First-principles data

formula	symmetry	system	functional	volume [Å3/atom]
ordered AgAlSTe<sub>0.5</sub>Se<sub>0.5</sub>	P1, triclinic	ordering with P1 symmetry, 58% of pairs unlike	DFT-PBEsol	23.6
manganese aluminum (MnAl)	P4/mmm, tetragonal	uniaxial strain ε = -1.5% along [110]	PET-OMat-S (machine-learned potential)	13.2
TaCu5	P-62m	-	BEEF-vdW	13.3
LaMnSbO<sub>6</sub>	P312, trigonal	-	PBEsol+U	13.2